Simulation summary

GGA-PBEsol run on orthorhombic Mo3NbTa4 (Pmmm), point defect Ta(Nb)^{×}, 32-atom cell, from the pure elements finished: defect formation energy = 0.0 eV
GGA-PBEsol run on trigonal RuLiF6 (P312), point defect Li(i)^{×}, 24-atom cell, from the pure elements finished: defect formation energy = -4.2 eV
TM run on trigonal SnCaSr (P31m), point defect V(Sn)^{×} (next to 6 Ca and 3 Sr), 27-atom cell, from the pure elements (remark: doubtful: it includes the strain energy of another functional's geometry) finished: defect formation energy = 3.3 eV
GGA-PBEsol run on tetragonal Ga2ZnAuSr (I-4m2), point defect V(Ga)^{×}, 25-atom cell, from the pure elements finished: defect formation energy = 1.2 eV
SOGGA run on monoclinic NiPd3Pt4 (C2/m), point defect Pd(Pt)^{×} (next to 1 Ni, 7 Pd and 4 Pt), 32-atom cell, from the pure elements (remark: doubtful: it includes the strain energy of another functional's geometry) finished: defect formation energy = 0.1 eV
r2SCAN+D3(BJ) run on monoclinic CuMgKS2 (P2/c), point defect Cu(Mg)^{×}, 40-atom cell, from the pure elements (remark: doubtful: it includes the strain energy of another functional's geometry) finished: defect formation energy = 3.1 eV
r2SCAN+SOC run on rhombohedral SrBa4Te5 (R-3m), point defect F(i)^{×}, 30-atom cell, from the pure elements (remark: doubtful: it includes the strain energy of another functional's geometry) finished: defect formation energy = -3.1 eV
GGA-PBEsol run on Ga7PAs2Sb4 (Imm2), neutral P-on-As antisite (site 1 of 2), 28-atom cell, from the pure elements finished: defect formation energy = 0.0 eV
r²SCAN run on monoclinic PdTi2Si2 (C2/m), point defect Pd(Ti)^{×} (site 1 of 2), 30-atom cell, from the pure elements finished: defect formation energy = 0.9 eV
r²SCAN run on PdCuSn4 (Fmmm), neutral Sn vacancy, 24-atom cell, from the pure elements (remark: doubtful) finished: defect formation energy = 0.2 eV
r²SCAN run on orthorhombic RuTaP (Pnma), point defect Ru(Ta)^{×}, 24-atom cell, from the pure elements finished: defect formation energy = 1.4 eV
GGA-PBEsol run on Ca2ZrSnN4 (P2/m), neutral Ca interstitial, 32-atom cell, from the pure elements finished: defect formation energy = 6.0 eV